Calculated properties

Within r2SCAN meta-GGA, an In atom (bonded to 5 O; 3.90 Å from the defect) at an O vacancy holding two H (charge 0; as two H on metals; the missing O was bonded to 3 Zn; nearest metals Zn at 1.6 Å, Zn at 2.1 Å, Zn at 2.3 Å, Zn at 3.1 Å and In at 3.7 Å) in a-InGaZnO4 (cooling rate 270 K/ps) (remark: such values missed their lab check, which had only other elements; a learned potential made the glass) is found to have a ¹¹⁵In nuclear quadrupole coupling constant (C_Q) of -233 MHz and an EFG tensor asymmetry of 0.71.